First-principles data

| formula | symmetry | theory | total magnetic moment per atom [μB per atom] |
|---|---|---|---|
| Eu2RhSi3 | C2221 | DFT-r2SCAN | 0.0 |